DFT results

According to RPBE on rescaled r2SCAN geometries, an additional Ar atom in a-TiN (in one cell, at the most stable site, with nearby atoms Ti 2.44, Ti 2.61, Ti 2.64, N 2.69 Å away, without zero-point energy) (remark: not checked against measurements; the glass itself settled at a site, which makes this unsure; a most stable site has a host atom moved to another place, and a lower one may have been missed; a learned potential made the glass) has a solution energy at the most stable site (per atom, from Ar gas) of 2.77 eV. According to HSE06 ΔSCF on r2SCAN geometries, N on As's site next to S on As's site in zinc-blende GaAs (F-43m) (charge +1, atom: Ga with 1 N at 2.03 Å, 2 As at 2.48 Å and 1 S at 2.62 Å, 2.0 Å from the defect) (remark: such values missed their lab check, which had only other elements; one k-point can split like atoms by about 0.3 eV) has a core-level Ga 2p binding-energy shift (relative to the perfect crystal) of 0.97 eV. According to PBEsol on HSE06 geometries, Ge on In's site next to Zn on In's site in bixbyite In2O3 (Ia-3) (charge +1, spin 1/2, on the In site with 6 O at a mean 2.18 Å and the In site with 6 O at a mean 2.19 Å, about C1 symmetry, nucleus: Ge with 6 O at 1.89 to 1.98 Å, part of the defect, 5.23 Å from the atom with the most spin) (remark: a lower, rearranged state exists; the sign means little, as η is near 1) has a quadrupole coupling eQVzz/h of ⁷³Ge of -11.7 MHz. According to PBEsol on rescaled r2SCAN geometries, cleavage through a sheet of In on Cu sites in the (111) plane of Cu (Fm-3m) (6.03 In per nm² or 1 per 3 primitive cells of the plane, neutral cell, cut between atomic planes 2.06 Å apart) (remark: not checked against measurements) has a change in the rigid work of separation per In atom (from the pure crystal's) of -0.90 eV, a peak traction (in rigid separation, estimated at r2SCAN's peak opening) of 17.9 GPa and a relative change in the peak traction (from the pure crystal's, estimated at r2SCAN's peak opening) of -24.5 %. According to r²SCAN, an In atom (bonded to 6 O; to 5 O without the defect; 3.02 Å from the defect) at interstitial H (charge -1; as a hydroxyl; nearest metals In at 2.6 Å, In at 3.0 Å, In at 3.0 Å, In at 3.3 Å and In at 3.3 Å) in amorphous InZnO_x (In/Zn = 5/1) (remark: such values missed their lab check, which had only other elements; a learned potential made the glass; the structure isn't a minimum in HSE06; it may ionize in a larger cell; metals trap two of the electrons, and in HSE06 such forms are almost never as stable as charge +1; includes a lasting rearrangement of the glass) has a quadrupole coupling C_Q of ¹¹⁵In of -245 MHz and a field-gradient asymmetry η of 0.47. According to DFT-LDA, a rutile-type TiO$_2$–GeO$_2$ superlattice with (101) interfaces (3/1 cation-layer sequence, stress-free, sp. gr. P21/c, ideal rutile axis convention) (remark: the same calculation in r2SCAN+rVV10 missed its lab check; undoped rutile TiO2 comes out much too soft) has a soft-mode frequency along a of 80 cm-1, a soft-mode frequency along b of 120 cm-1, a soft-mode frequency along c of 80 cm-1, a soft-mode share of the ionic permittivity along a of 0.25, a soft-mode share of the ionic permittivity along b of 0.31 and a soft-mode share of the ionic permittivity along c of 0.30. At the DD-r2SCAN level, Ge on Si's site next to interstitial F in α-quartz SiO2 (P3221) (in its lowest form at each charge) (remark: not checked against measurements) shows a relaxation volume (charge 0) of 16.8 Å³. At the HSE level, a complex of Hf-site Al and Cu at an interstitial site in monoclinic hafnium oxide (charge -1, spin 1/2, about C1 symmetry, nucleus: Cu with 2 O at 1.92 to 1.95 Å, 1 Al at 2.53 Å and 3 Hf at 2.60 to 2.84 Å, part of the defect and with the most spin) (remark: this charge is never the stable one) shows a net spin on the atom (in its Voronoi cell) of 0.255 electrons, a net s spin on the atom (in its PAW sphere) of 0.067 electrons, a net p spin on the atom (in its PAW sphere) of 0.035 electrons and a net d spin on the atom (in its PAW sphere) of -0.006 electrons. According to TASK on r2SCAN+rVV10 geometries, 2H-MoS2 (P63/mmc) with Zr on 2% of the Mo sites (3.7×10²⁰ cm⁻³) (bulk layered crystal, periodic array of neutral dopants, at the undoped r2SCAN+rVV10 lattice, no spin-orbit coupling) (remark: not checked against measurements; its carriers just fill a band of the ordered array, and might be free in a random alloy) has a shift on doping of the lowest level into which the valence band edge splits of -0.427 eV, a spectral weight of the lowest level into which the valence band edge splits of 13 %, a shift on doping of the second-lowest level into which the valence band edge splits of 0.096 eV and a spectral weight of the second-lowest level into which the valence band edge splits of 85 %. According to LDA on r2SCAN+rVV10 geometries, an orthorhombic (Pca2_1) Hf$_{0.5}$Zr$_{0.5}$O$_2$(001) ferroelectric capacitor with N-terminated TiN(111) electrodes at zero bias (single-domain ordered alloy with 8 cation layers, abrupt contacts to rock-salt TiN strained to the film's lattice, zero of polarization at cubic fluorite, polarized toward the top contact, where 1/2 O is added per outermost cation) (remark: the same calculation in HSE06 missed its lab check; an electrode reconstructed) has an electron barrier (interface that the polarization points away from) of 1.95 eV, an electron barrier (interface that the polarization points toward) of 2.32 eV, a hole barrier (interface that the polarization points away from) of 2.04 eV and a hole barrier (interface that the polarization points toward) of 1.66 eV. According to ωB97X-D3(BJ), gaseous CoCp(CO)(NCMe)⁺ (doublet, cation of: (acetonitrile)(carbonyl)(cyclopentadienyl)cobalt) has a zero-point energy of 3.856 eV. At the r2SCAN on HSE06 geometries level, Ca on Ga's site in beta-Ga2O3 (C2/m) (charge 0, spin 1/2, on the Ga site with 6 O at a mean 2.00 Å, about C1 symmetry, nucleus: Ga with 6 O at 1.93 to 2.08 Å, 3.51 Å from the atom with the most spin) (remark: the isotropic part lacks core polarization; in a test radical the isotropic part was over 25% off the all-electron value) shows an isotropic ⁶⁹Ga hyperfine coupling a of -13.7 MHz and an axial ⁶⁹Ga hyperfine coupling b (A∥ = a + 2b) of 0.42 MHz. At the r2SCAN+rVV10 level, the WF$_6$ + bare diamond(100)-(2×1) symmetric-dimer system (molecular adsorbate, areal density 0.99 nm⁻²) (remark: a lower magnetic state wasn't used; at best metastable, as a reacted form is lower in r2SCAN+rVV10) shows a deformation energy of the surface of 0.00 eV, a deformation energy of the adsorbate of 0.00 eV, an interaction energy of the deformed adsorbate and surface of -0.41 eV and a nonlocal dispersion term of the adsorption energy of -0.30 eV. According to PBEsol ΔSCF on r2SCAN+rVV10 geometries, a surface N atom (bonded to 3 Al, and to C of the adsorbate; 0.1 Å above the adsorbate-free surface's top heavy atom) beside reacted Sn(NMe2)4 (split into C4H12N2Sn (on Al and N), C2H6N (on Al and N) and C2H6N (on Al)) on bare (10$\bar{1}$0) face of AlN (surface concentration Γ = 0.59 nm⁻²) (remark: its lab check passed, but had no case like this; other products may be lower) has a core-level N 1s binding energy (from the vacuum level of the adsorbate-free surface, calibrated to one measured line) of 403.17 eV and a core-level N 1s binding-energy shift (relative to the substrate's own line) of 1.81 eV. According to DFT-LDA, layered hexagonal (held flat) GaN with Li on 12.5% of the cation sites and Ta on 12.5% of the cation sites (stress-free, one quasi-random Ga36Li6Ta6N48 cell) (remark: not checked against measurements) has an energy relative to the wurtzite phase of 189.1 meV per formula unit. At the ωB97M-V without VV10//ωB97X-D3(BJ) level, gaseous ScH(OiPr)2 (name: hydridodiisopropoxoscandium) (remark: not checked against measurements) shows a mean static electronic polarizability of 18.5 Å³. At the PBEsol ΔSCF on HSE06 geometries level, a C atom (bonded to 1 C at 1.52 Å and 3 Si at 1.97 to 1.98 Å; 1.6 Å from the defect's centre; 5.9 Å into the 4H-SiC from the interface at the C face (000-1) of 4H-SiC) at a Si vacancy (charge +2; 6.4 Å into the 4H-SiC from the interface at the C face (000-1) of 4H-SiC) in a stack of SiO$_2$ on 4H-SiC(0001) and (000-1) (remark: atoms' shifts narrowly missed their lab check; one small model of the interface; atoms move off their sites) shows a core-level C 1s binding-energy shift (relative to the same atom without the defect) of 1.66 eV, an initial-state part of the C 1s shift (relative to the same atom without the defect) of 1.87 eV and a final-state (screening) part of the C 1s shift (relative to the same atom without the defect) of -0.21 eV. According to one-shot HSE06 on r2SCAN+rVV10 orbitals and geometries, an M-phase (P21/c) ZrO$_2$ ($\bar{1}$11) film with 6 layers of metal ions and vacuum on both sides ((2×1) slab cell, clean, 2 La-for-Zr substitution and 1 V_O per 89 Å² surface unit cell, dopants in the surface cation plane) (remark: not checked against measurements) has a solution energy (taking up hexagonal La2O3 and giving off monoclinic ZrO2) of -0.736 eV per La. At the TASK level, near-interface N_O in an a-Al$_2$O$_3$/a-InGaZn$_4$O$_7$ stack (0.0 Å from interface 1 in a-Al$_2$O$_3$, coordinated by 2 Al and 2 Zn) (remark: one site in one model; not converged with the cell's size; the same calculation in HSE06 missed its lab check) shows an effective correlation energy U (charge 0) of -0.36 eV. According to r2SCAN+rVV10, wurtzite AlN with Ca on 16.7% of the cation sites and Hf on 16.7% of the cation sites ((0001) film at 0% biaxial strain, one quasi-random Al32Ca8Hf8N48 cell, uniform polarization reversal through the layered hexagonal structure) has a volume per cation site (at the transition state) of 21.92 Å³, a c/a ratio (at the transition state) of 1.411 and a computed band gap (at the transition state) of 1.24 eV. According to optB88-vdW//rev-vdW-DF2, NiCl adsorbed on Al-terminated NiAl(100) (remark: the same calculation in rev-vdW-DF2 missed its lab check) has a formation energy (against Ni(s), HCl(g) and H2(g)) of -2.34 eV. At the PBEsol on r2SCAN geometries level, Ir interstitial in a-Sc$_2$O$_3$ (total cell charge 0, mean over cells of the lowest-energy site) (remark: not checked against measurements; a learned potential made the glass) shows a solution energy (against bulk Ir) of 3.55 eV and a solution energy (against a free Ir atom) of -4.82 eV. According to rev-vdW-DF2, C$_2$H$_5$(ads) → CH$_3$(ads) + CH$_2$(ads) on HfSi(210) (Si termination, cell axes b < c < a) (remark: not checked against measurements) has a reaction energy (each species adsorbed separately) of -0.07 eV. According to transition-state theory on RPBE//r2SCAN+rVV10, the etch step (*N)2(*NH)Si(OCH3) + HF(g) → (*N)2SiF(OCH3)···*NH2 (HF adding across the Si-N back bond (to *NH)) on β-Si3N4(0001) with 6.0 NH2 and 6.0 NH per nm² (1.50 nm² cell) (remark: r2SCAN+rVV10 missed its lab check on barriers) has a log10 of the rate constant of crossing the barrier in s⁻¹ (from the adsorbed state, 25 °C) of -16.9, a log10 of the rate constant of crossing the barrier in s⁻¹ (from the adsorbed state, 250 °C) of -4.3 and a log10 of the rate constant of crossing the barrier in s⁻¹ (from the adsorbed state, 600 °C) of 2.4. At the r²SCAN level, one excess Ag atom in hydrogenated a-SiCN at 21 at.% H (q = 0, mean over supercells) (remark: the glass is a bond-switching model; charge or spin leaves the guest in some cells; the guest binds to a flaw of the glass in some cells) shows a Bader charge of Ag (at the start of migration) of 0.15 e, a net spin moment (at the start of migration) of 1 μB, a distance from Ag to its nearest atom (at the start of migration) of 1.94 Å and a strain energy of the glass (at the start of migration) of 0.43 eV. At the HSE level, interstitial Zn in MgAl2O4 spinel (Fd-3m) shows a distance from the Zn atom to its nearest neighbour, O (charge +2) of 1.85 Å, a distance from the Zn atom to its nearest neighbour, O (charge 0) of 1.88 Å and a distance from the Zn atom to its nearest neighbour, O (charge -2) of 2.02 Å. At the HSE06-D3(BJ)//r2SCAN+rVV10 level, the etch step *Ga + *NH + HF(g) + NH3(g) → *Ga-F + *NH-H + NH3(g) (HF splitting its H-F bond over Ga and NH, with NH3 as the proton's relay) on (10$\bar{1}$0)-oriented GaN with one Ga–NH$_2$ bond per surface Ga and one N–H bond per surface N (supercell cross-section 0.99 nm²) shows a computed gap of the thin slab with its surface states (before the step) of 3.57 eV, a highest occupied level of the slab (before the step, relative to vacuum) of -5.73 eV and a lowest unoccupied level of the slab (before the step, relative to vacuum) of -2.15 eV. According to transition-state theory on ωB97M(2)//PBE0-D3(BJ), the gas-phase reaction ZrCl3(OtBu) → ZrCl3(OH) + Me2C=CH2 (remark: not checked against measurements) has a log10 of the high-pressure rate constant in s⁻¹ (400 °C) of -1.0. At the r2SCAN+rVV10 level, the reaction 1/2 Cl2(g) → Cl(surface) on Cl/Pd(111) with 15.3 Cl atoms nm⁻² adsorbed on the originally clean surface (0.79 nm^2 surface supercell) (remark: this method missed its lab check; a rebuilt layer, which a real surface needn't reach; its electronic state is in doubt; r2SCAN+rVV10's magnetism here may be an artefact) shows a mean reaction energy (from zero up to this coverage) of -1.28 eV and a mean reaction energy (from 11.5 per nm² up to this coverage) of -0.74 eV. According to HSE, C on O's site next to N on O's site in monoclinic ZrO2 (P21/c) (charge 0, spin 1/2, on the O site with 4 Zr at a mean 2.21 Å and the O site with 3 Zr at a mean 2.09 Å, about C1 symmetry, nucleus: O with 3 Zr at 2.06 to 2.14 Å, 4.95 Å from the atom with the most spin) (remark: this charge is never the stable one) has a net p spin on the atom (in its PAW sphere) of 0.007 electrons. At the r2SCAN+rVV10//rev-vdW-DF2 level, the reaction Pt(CH3)2(CO)2* → Pt(CH3)2(CO)* + CO* on Si-terminated PtSi(011) (axes b < a < c) precovered with 3.8 CH3 per nm² (cell cross-section 1.58 nm^2) (remark: the same calculation in rev-vdW-DF2 missed its lab check on clean surfaces' barriers) shows an activation barrier from the adsorbed reactant of 0.20 eV, an energy of the transition state relative to the gas-phase reactant of -1.34 eV and an energy of the transition state less that on the clean surface, both relative to the gas of -0.10 eV. At the PBEsol on HSE06 geometries level, interstitial N in InGaZnO4 (P2/m) (Ga and Zn ordered in rows, charge 0, spin 1/2, about Cs symmetry) shows a net spin on all the Ga atoms of 0.00 electrons, a net spin on all the In atoms of 0.02 electrons, a net spin on all the N atoms of 0.69 electrons, a net spin on all the O atoms of 0.28 electrons and a net spin on all the Zn atoms of 0.01 electrons.